DFT results

| Formula | Space group | Functional | Near-Fermi-level density of states (DOS, window half-width ≈ 0.4 eV) [states/eV per atom] | Spin polarization ratio near the Fermi energy [%] | Maximum local spin moment [μB] |
|---|---|---|---|---|---|
| RuCo3Ni4Ge4 | P3m1 | r2SCAN | 0.650 | -22.70 | 1.292 |